According to r2SCAN + transition-state theory, H at an interstitial site in amorphous InGaZnO4 formed by cooling at 270 K/ps (168-atom sample no. 4) (remark: a learned potential made the glass; the activation energy is too high, to judge by measurements) has a base-10 logarithm of the defect diffusivity in cm²/s at 100 °C, Fermi energy at the conduction band edge, with trapping at charge -1 of -19.3 and a base-10 logarithm of the defect diffusivity in cm²/s at 200 °C, Fermi energy at the conduction band edge, with trapping at charge -1 of -15.7.